First-principles data

1. Co3PdNi in Cmcm: r2SCAN average DOS within approximately ±0.4 eV of the Fermi level 0.803 states/eV per atom, spin polarization ratio near the Fermi energy -65.31 %, max. atomic spin moment ms 1.956 Bohr magnetons
2. YNiZn11 in P-1, neutral nickel on the zinc site (next to 10 Zn), 26-atom cell, from the pure elements: HSE06 (remark: doubtful: it includes the strain energy of another functional's geometry) ΔEf -0.5 eV
3. Sr2YSbO6 in R-3: r2SCAN ΔHf -2.9 eV per atom
4. Co4Ni3 in P6_3/m, (0001) face, 5.9 Å film: HSEsol (remark: doubtful: it includes the strain energy of another functional's geometry) surface energy 1.9 J/m2
5. Ca2CoNi3As4 in C222, substitutional iron on the nickel site (4-fold site), 1 in 9: r2SCAN substitutional energy 0.6 eV
6. CoGa5 in I4/mcm, substitutional cadmium on the gallium site (2-fold site), 1 in 20: HSE06 substitutional energy 1.2 eV
7. MoCo5 in P-62m, (10-10) face, 7.5 Å film: LDA (remark: doubtful: it includes the strain energy of another functional's geometry) surface energy 3.7 J/m2
8. ScBi3S6 in P21/m, (010) surface, 7.7 Å film: BLYP ionization potential (IP) 5.2 eV